{"compound": "beta-silicon nitride", "space_group": "P63/m, #176", "system": "Se_N (site 1 of 2), on 1 of 16 sublattice sites", "method": "DFT-LDA", "remark": "doubtful: the moment doesn't fit the electron count, so bands are partly filled on this k-mesh", "cell spin magnetic moment [μB]": 0.500, "largest single-site spin moment (m_max) [μB]": 0.140}